{"compound": "tetragonal HfTaNb", "space_group": "I4mm", "method": "DFT-PBEsol", "remark": "without LO-TO splitting", "highest Γ-point phonon frequency [cm^-1]": 184}
{"compound": "tetragonal InAl₂As₂Sb", "space_group": "I-4m2", "method": "DFT-PBEsol", "remark": "without LO-TO splitting", "highest Γ-point phonon frequency [cm^-1]": 351}
{"compound": "monoclinic CaAuGa", "space_group": "C2/m", "method": "PET-MAD-S 1.6 (machine-learned potential)", "remark": "without LO-TO splitting", "highest Γ-point phonon frequency [cm^-1]": 211}
{"compound": "trigonal YZr₃C₂S₂", "space_group": "P3m1", "method": "DFT-PBEsol", "remark": "without LO-TO splitting", "highest Γ-point phonon frequency [cm^-1]": 552}
{"compound": "hexagonal Ti₆CoSe₂", "space_group": "P-62m", "method": "SevenNet-l3i5 (machine-learned potential)", "remark": "without LO-TO splitting", "highest Γ-point phonon frequency [cm^-1]": 293}
{"compound": "monoclinic Zr₆C₅O", "space_group": "C2/m", "method": "MACE-MPA-0 (machine-learned potential)", "remark": "without LO-TO splitting", "highest Γ-point phonon frequency [cm^-1]": 644}
{"compound": "monoclinic ordered Hf₀.₄Zr₀.₆C", "space_group": "C2/m", "method": "SevenNet-0 (machine-learned potential)", "remark": "without LO-TO splitting", "highest Γ-point phonon frequency [cm^-1]": 628}
{"compound": "MgTiZn2", "space_group": "Fm-3m", "method": "DFT-PBEsol", "remark": "without LO-TO splitting", "highest Γ-point phonon frequency [cm^-1]": 275}
{"compound": "orthorhombic Zr₅TiZn₆", "space_group": "Cmmm", "method": "DFT-PBEsol", "remark": "without LO-TO splitting", "highest Γ-point phonon frequency [cm^-1]": 246}
{"compound": "trigonal TaNb₂VC₂", "space_group": "P3m1", "method": "MACE-MPA-0 (machine-learned potential)", "remark": "without LO-TO splitting", "highest Γ-point phonon frequency [cm^-1]": 586}
{"compound": "tetragonal Zr₆C₂N", "space_group": "P4₂/mnm", "method": "DFT-PBEsol", "remark": "without LO-TO splitting", "highest Γ-point phonon frequency [cm^-1]": 603}
{"compound": "hexagonal HfPdSi", "space_group": "P-62m", "method": "PET-OMat-S (machine-learned potential)", "remark": "without LO-TO splitting", "highest Γ-point phonon frequency [cm^-1]": 340}
{"compound": "tetragonal YZrGe", "space_group": "I4/mmm", "method": "MACE-MPA-0 (machine-learned potential)", "remark": "without LO-TO splitting", "highest Γ-point phonon frequency [cm^-1]": 178}
{"compound": "tetragonal ordered Ga₀.₂Al₀.₈N", "space_group": "I-4", "method": "PET-OMat-S+D3(BJ) (machine-learned potential)", "remark": "without LO-TO splitting", "highest Γ-point phonon frequency [cm^-1]": 728}
{"compound": "orthorhombic Cu₂SiSe₃", "space_group": "Cmc2₁", "method": "DFT-PBEsol", "remark": "without LO-TO splitting", "highest Γ-point phonon frequency [cm^-1]": 420}
{"compound": "cubic NbW₂Mo", "space_group": "F-43m", "method": "DFT-PBEsol", "remark": "without LO-TO splitting", "highest Γ-point phonon frequency [cm^-1]": 250}
{"compound": "tetragonal WCoNi₂", "space_group": "I4/mmm", "method": "PET-OMat-S (machine-learned potential)", "remark": "without LO-TO splitting", "highest Γ-point phonon frequency [cm^-1]": 265}
{"compound": "orthorhombic CrMnSb₂O₈", "space_group": "Cmmm", "method": "PET-OMat-S (machine-learned potential)", "remark": "not the ground state; without LO-TO splitting", "highest Γ-point phonon frequency [cm^-1]": 714}
{"compound": "Y2TeS", "space_group": "P63/mmc", "method": "PET-MAD-S 1.6 (machine-learned potential)", "remark": "without LO-TO splitting", "highest Γ-point phonon frequency [cm^-1]": 302}
{"compound": "TiVO4", "space_group": "C2221", "method": "SevenNet-0 (machine-learned potential)", "remark": "without LO-TO splitting", "highest Γ-point phonon frequency [cm^-1]": 768}
{"compound": "orthorhombic Ca₃Mg₂In₃", "space_group": "Immm", "method": "DFT-PBEsol", "remark": "without LO-TO splitting", "highest Γ-point phonon frequency [cm^-1]": 232}
{"compound": "SrMgLaIn", "space_group": "P4mm", "method": "SevenNet-0 (machine-learned potential)", "remark": "without LO-TO splitting", "highest Γ-point phonon frequency [cm^-1]": 146}
{"compound": "hexagonal Co₅Al", "space_group": "P-62m", "method": "EAM (force field)", "remark": "without LO-TO splitting", "highest Γ-point phonon frequency [cm^-1]": 342}
{"compound": "Hg2Zn3Se3Te2", "space_group": "Cm", "method": "PET-OMAD-S (machine-learned potential)", "remark": "without LO-TO splitting", "highest Γ-point phonon frequency [cm^-1]": 209}